r²SCAN+rVV10 predicts that a gain peak (mostly the wag of CH2 bonded to C and N) in the infrared difference spectrum (after less before, reacting groups only, field normal to the surface, 20 cm-1 line width) of the step Hf(NEtMe)4 → Hf(NEtMe)3* + NEtMe* on clean (100) face of silicon with p(2×2)-ordered buckled dimers (1.2 nm² cell) (remark: not checked against measurements; the product may have lower forms) has a per-cell gain in infrared absorption intensity, given as that of one equally tall line of 15 km/mol. DFT (r2SCAN) gives an O atom (bonded to 3 In and 1 Ga; to 4 In and 1 Ga without the defect; 3.05 Å from the defect) at interstitial H (charge +1; as a hydroxyl; nearest metals Zn at 2.3 Å, Ga at 2.5 Å, In at 2.6 Å, In at 3.4 Å and In at 3.4 Å) in amorphous In-Ga-Zn oxide (In:Ga:Zn = 4:1:1) (remark: not checked against measurements; a learned potential made the glass; includes a lasting rearrangement of the glass; without the cell's charged background, about 0.2 eV higher per unit of positive charge; with the core hole its sign may differ) an initial-state contribution to the O 1s binding energy shift from the average over O atoms in the defect-free film of 0.06 eV and an initial-state chemical shift of the O 1s XPS binding energy from the same atom's defect-free value of -0.40 eV. r²SCAN + Landauer transport gives a pair of (110)-oriented C11b MoSi2 crystals joined through 7 atomic (111) planes of B1-structure TaN with N termination (listed from the bottom up, matched at 3:7:3 surface cells, strained by up to 3.3%, each crystal's close-packed rows turned from the last one's by 19° then 19°) (remark: this method missed its lab check on sharp joins of pure metals; an idealized interface; sensitive to the Fermi level; a layer is distorted or partly rebuilt; sensitive to the cell, as the crystal has few channels; tunneling, so only an order of magnitude) an area-specific resistance of 954 fΩ m², an average reflection probability R of 99.1 % and a specific Landauer conductance (per unit area) of 0.001038 ×10¹⁵ S/m². rev-vdW-DF2 predicts that the transition state for diffusion of F into the stepped Ir(211) surface (the most weakly bound atom of an adsorbed layer of 5.5 F atoms/nm² (4 per cell), with the others left on the surface, between its most stable site on the surface and that up to 2.15 Å deep) (remark: the saddle leads to a state with a displaced host atom) has a max. host atom displacement (combined effect of all F in the cell) of 1.63 angstrom and a substrate distortion energy E_dist per cell from all fluorine atoms combined of 2.44 eV. r²SCAN on HSE06 geometries gives a substitutional Fe impurity at the Si site (FeSi) in zinc-blende Si0.5Ge0.5 [F-43m] (an ordered alloy, charge -2, spin 2, about Td symmetry, nucleus: Fe with 4 Ge at 2.43 Å, part of the defect and with the most spin) a Voronoi spin population of the atom of 3.710 electrons. RPBE//r²SCAN+rVV10 predicts that the removal of one surface atom as SiBr4(g) on rearranged form of bare C54-TiSi2(001), after adsorbing 7.7 Br per nm² (1.57 nm² cell) (remark: not checked against measurements; a rebuilt layer, which a real surface needn't reach; an upper bound; r2SCAN+rVV10's magnetism here may be an artefact) has a lowest removal energy found among the sites, with any ligands supplied by the surface of -0.05 eV. DFT (r2SCAN) predicts that decohesion at a (111) layer of silver atoms substituting for copper in Cu [Fm-3m] (2.01 Ag per nm² or 1 per 9 primitive cells of the plane, neutral cell, cut between atomic planes 2.06 Å apart) (remark: not checked against measurements) has an ideal work of separation to form two relaxed surfaces of 2.96 J/m2. rev-vdW-DF2 gives Fe6 cluster adsorbed on clean AlN(10-10) (unreacted with the surface) (remark: the same calculation in r2SCAN+rVV10 missed its lab check; a larger cell may hold a lower, longer shape; the flat form isn't level) a heaped or upright minus flat-lying energy difference of 0.11 eV. DD-RSH-CAM predicts that a substitutional Re impurity at the Ge site (ReGe) in ordered GeSe0.25S0.75 [P-1] (an ordered alloy, on the 2i site with 2 S + 1 Se neighbours at a mean 2.48 Å) (remark: spin-orbit coupling matters here, and is left out; less sure for a partly filled d or f shell) has an ε(+1/0) − E_v of 0.37 eV, an E_c − ε(+1/0) of 1.20 eV, an ε(0/−1) − E_v of 0.72 eV and an E_c − ε(0/−1) of 0.85 eV. LC-ωPBE-D3(BJ)/SMD//B3LYP-D4 gives the aqueous cleavage of the Si-O bond of Si(OSiH3)2Cl-OSiH3 (a cluster model of SiO2) by water (helped by H3PO4) (3 further explicit waters, etchant at 1 mol/L, associative path) (remark: this method missed its lab check; the change with temperature is unreliable; a structure keeps a stray imaginary mode) a common logarithm of the transition-state theory (TST) rate per bond per second in 1 molar etchant at 80 °C of 1.4 and a common logarithm of the transition-state theory (TST) rate per bond per second in 1 molar etchant at 160 °C of 1.4. transition-state theory with Eckart tunneling on PBE0-D3(BJ)//ωB97X-D3(BJ) predicts that the gas-phase oxidative addition Pt(CH3)2(cod) + HF → PtH(CH3)2(cod)F (cod: 1,5-cyclooctadiene) (remark: the same calculation in ωB97M-V missed its lab check on rates; a far lower saddle may exist; may be far slower at low pressure) has a log₁₀[k_∞(100 °C)/(cm³ molec⁻¹ s⁻¹)] of -37.5, a log₁₀[k_∞(200 °C)/(cm³ molec⁻¹ s⁻¹)] of -32.2, a log₁₀[k_∞(300 °C)/(cm³ molec⁻¹ s⁻¹)] of -28.8 and a log₁₀[k_∞(400 °C)/(cm³ molec⁻¹ s⁻¹)] of -26.3. RPBE ΔSCF on r²SCAN+rVV10 geometries predicts that an O atom (in CH3O; bonded to C, and to 3 W of the surface) of the adsorbed product of the step MeOH → OMe* + H* (MeOH dissociates at a bond to H) on W(110), with half a layer of O in threefold hollows (2×1) (coverage 0.88 per nm²) (remark: its lab check passed, but had no case like this; the product may have lower forms) has a binding energy of the O 1s photoemission line (zero at the Fermi level, calibrated using one measured line) of 532.33 eV.